gaseous SbF4 (name: antimony tetrafluoride) was studied in ωB97X-D3(BJ), where its minimum Sb–F distance between central atom and ligand equals 1.863 angstrom, its maximum Sb–F distance (central atom to ligand) equals 1.925 angstrom, its smallest ∠(F–Sb–F) equals 95 deg and its widest F–Sb–F angle equals 163 deg.